Simulation summary

UTaO₅ (P222₁, no. 17) / HSE06 / theoretical min. direct gap 3.19 eV
BaLa₂ZnS₅ (I4/mcm, no. 140) / HSE06 / theoretical min. direct gap 2.33 eV / theoretical band gap with SOC 2.33 eV
Cu₂CdGeTe₃S (Cm, no. 8) / HSE06 / theoretical min. direct gap 0.84 eV / theoretical band gap with SOC 0.72 eV / mass per unit volume 5.70 g/cm^3 / formation energy with respect to competing phases 24 meV per atom
Ba₂As₂O₇ (P1̄, no. 2) / HSE06 / theoretical min. direct gap 5.61 eV
Si₂BP (I4̄2d, no. 122) / HSE06 / theoretical min. direct gap 0.94 eV / mass per unit volume 2.69 g/cm^3 / formation energy with respect to competing phases 48 meV per atom
NpTaO₄ (C2/c, no. 15) / HSE06 / theoretical min. direct gap 2.23 eV
BaSeF (C2/m, no. 12) / HSE06 / theoretical min. direct gap 2.98 eV / theoretical band gap with SOC 2.91 eV
Ba₄AgGa₅Se₁₂ (P4̄, no. 81) / HSE06 / theoretical min. direct gap 2.65 eV / theoretical band gap with SOC 2.57 eV / mass per unit volume 5.15 g/cm^3 / formation energy with respect to competing phases 16 meV per atom
AgMg₂GaSe₄ (I4̄2m, no. 121) / HSE06 / theoretical min. direct gap 2.53 eV / theoretical band gap with SOC 2.44 eV
Sb2O2Se (I4/mmm) / HSE06 / theoretical min. direct gap 1.54 eV
Sm₃Cu₃Sb₄ (I4̄3d, no. 220) / HSE06 (remark: 4f levels left out) / theoretical min. direct gap 0.60 eV
NaGdGeO4 (Pnma) / HSE06 / theoretical min. direct gap 5.57 eV / theoretical band gap with SOC 5.45 eV